Computed values

compound; system; method; remark; quadrupole coupling C_Q of ¹¹⁵In [MHz]
amorphous indium-zinc oxide (5:1 In:Zn); In atom (bonded to 5 O at 2.09 to 2.20 Å), defect-free, quenched sample 5; r2SCAN with semicore states; "such values missed their lab check, which had only other elements; a learned potential made the glass"; 120
amorphous indium-zinc oxide (1:3 In:Zn); "In atom (bonded to 5 O; 2.40 Å from the defect) at an O vacancy (charge +2; the missing O was bonded to 3 In and 1 Zn; nearest metals In at 2.0 Å, Zn at 2.3 Å, In at 2.4 Å, In at 2.7 Å and In at 3.5 Å)"; LAK on r2SCAN geometries; "such values missed their lab check, which had only other elements; a learned potential made the glass; includes a lasting rearrangement of the glass"; 255